Calculated properties

A 2D form of W₃S₅Se was studied in HSE, where its theoretical direct gap E_g,dir equals 2.452 eV.